DFT results

orthorhombic ZnSiN2 in Pna21, +1.5% uniaxial strain along [100], other dimensions held by MACE-MPA-0 (machine-learned potential) => energy relative to the unstrained cell 2.536 meV/atom, uniaxial stress, positive in tension 5.060 GPa
Sr2TiSnO6 in Fm-3m, +2% uniaxial deformation along [110] by PET-OMat-S (machine-learned potential) => energy relative to the unstrained cell 3.585 meV/atom, uniaxial stress, positive in tension 4.364 GPa
InBiGaAlSb4 in Aem2, biaxially strained by -2% in the (100) plane by PET-OMat-S (machine-learned potential) => energy relative to the unstrained cell 3.829 meV/atom, mean in-plane stress, positive in tension -0.805 GPa
chloromagnesite (MgCl2), (0001) plane strained biaxially by +3%, remaining dimensions unchanged by PET-OMat-S+D3(BJ) (machine-learned potential) => energy relative to the unstrained cell 10.48 meV/atom, mean in-plane stress, positive in tension 2.374 GPa
GeSi3 in R3m, biaxially strained by -1% in the (0001) plane by GFN1-xTB (tight binding) => energy relative to the unstrained cell 2.508 meV/atom, mean in-plane stress, positive in tension -1.802 GPa
FeCoB in Ima2, +3% biaxial strain in the (001) plane, other dimensions held by MACE-MPA-0 (machine-learned potential) => energy relative to the unstrained cell 26.63 meV/atom, mean in-plane stress, positive in tension 15.23 GPa
Ag6InSn in P4/mmm, biaxially strained by -1.5% in the (001) plane by DFT-PBEsol (remark: doubtful) => energy relative to the unstrained cell 1.309 meV/atom
Cu4In3Sn in Pmm2, +1.2% uniaxial deformation along [001] by MACE-MPA-0 (machine-learned potential) => energy relative to the unstrained cell 0.500 meV/atom, uniaxial stress, positive in tension 0.719 GPa
AlVRe2 in F-43m, +1.5% uniaxial deformation along [001] by DFT-PBE (remark: doubtful: it includes the strain energy of another functional's geometry) => energy relative to the unstrained cell -0.340 meV/atom
VGe3 in Pm-3n, +2.4% uniaxial strain along [111] by SCAN (remark: doubtful) => energy relative to the unstrained cell 0.438 meV/atom, uniaxial stress, positive in tension 0.770 GPa
InLiO in P4/mmm, (110) plane strained biaxially by +1.6%, remaining dimensions unchanged by PET-MAD-S 1.6 (machine-learned potential) => energy relative to the unstrained cell 6.445 meV/atom, mean in-plane stress, positive in tension 4.417 GPa
Y2Sc2AlInN6 in P2/m, -4.5% biaxial strain in the (001) plane, other dimensions held by PET-OMAD-S+D3(BJ) (machine-learned potential) => energy relative to the unstrained cell 80.32 meV/atom, mean in-plane stress, positive in tension -26.61 GPa
NaNO2 in Imm2, +1.6% uniaxial deformation along [001] by BLYP+D3(BJ) => energy relative to the unstrained cell 0.754 meV/atom, uniaxial stress, positive in tension 1.173 GPa
B1 CsI, biaxially strained by -3% in the (001) plane by LAK => energy relative to the unstrained cell 12.92 meV/atom, mean in-plane stress, positive in tension -1.256 GPa
Hf2Si2PI in P4mm, under uniaxial strain of +2% in the [001] direction, other dimensions fixed by DFT-PBEsol => energy relative to the unstrained cell 1.732 meV/atom, uniaxial stress, positive in tension 1.404 GPa
Ga2CS in R3m, +1% uniaxial deformation along [0001] by r2SCAN+D3(BJ) => energy relative to the unstrained cell 0.682 meV/atom, uniaxial stress, positive in tension 1.426 GPa
β-SiC, biaxially strained by +2% in the (001) plane by GFN1-xTB (tight binding) => energy relative to the unstrained cell 9.586 meV/atom, mean in-plane stress, positive in tension 6.724 GPa
In5GaAsP2Sb3 in Pm, under +1.8% shear between [010] and [001] by MACE-MPA-0+D3(BJ) (machine-learned potential) => energy relative to the unstrained cell 0.537 meV/atom, shear stress 0.322 GPa
Sb2Te3 in R-3m, -1.5% uniaxial strain along [11-20] by PET-OMAD-S+D3(BJ) (machine-learned potential) => energy relative to the unstrained cell 0.724 meV/atom, uniaxial stress, positive in tension -0.516 GPa
CuAu-ordered Ga2SbAs, biaxially strained by -0.5% in the (001) plane by RPBE+SOC => energy relative to the unstrained cell 0.367 meV/atom, mean in-plane stress, positive in tension -0.428 GPa
SnGeO4 in Cmmm, +0.75% shear strain between [010] and [001] by DFT-PBE => energy relative to the unstrained cell 0.138 meV/atom, shear stress 0.525 GPa
Si2N2O in Cmc2_1, -2.4% uniaxial deformation along [100] by DFT (LDA) => energy relative to the unstrained cell 5.935 meV/atom, uniaxial stress, positive in tension -6.426 GPa
δ-HfN, (001) plane strained biaxially by -1.5%, remaining dimensions unchanged by PET-OMat-S (machine-learned potential) => energy relative to the unstrained cell 10.99 meV/atom, mean in-plane stress, positive in tension -10.55 GPa
MgZnO2 in Cm, (001) plane strained biaxially by -3%, remaining dimensions unchanged by PET-MAD-S 1.6+D3(BJ) (machine-learned potential) => energy relative to the unstrained cell 22.26 meV/atom, mean in-plane stress, positive in tension -10.80 GPa